Calculated properties

DFT-LDA predicts that orthorhombic IrSiZr (space group Pnma) has a formation enthalpy of -1.18 eV atom⁻¹.